compound & symmetry & method & calculated band gap [eV] \\
\hline
RhCeSiH & P4/nmm & hybrid DFT (HSE06) & 0.00 \\
La2Fe2Ge2N & C2/m & DFT (r2SCAN) & 0.00 \\
Cs2HfSeS2 & Cmcm & hybrid DFT (HSE06) & 2.79 \\
FrRbTeF6 & P3 & hybrid DFT (HSE06) & 6.17 \\